{"formula": "a-HfO₂ (6.7 OH/nm²)", "case": "surface Hf atom (bonded to 6 O, and to N of the adsorbate; 1.4 Å below the adsorbate-free surface's top heavy atom) beside intact adsorbed Ta(NMe2)5, coverage = 0.84/nm2", "xc": "HSE06 ΔSCF on r2SCAN+rVV10 geometries", "remark": "its lab check passed, but had no case like this; one small patch, and a learned potential made the glass; its calibration, in a metal, may not carry over; a bond of the surface opens; less sure for a transition metal in a compound", "Hf 4f7/2 core-level binding energy (CLBE, from the surface's pre-adsorption vacuum level, aligned to one measured peak) [eV]": 21.11}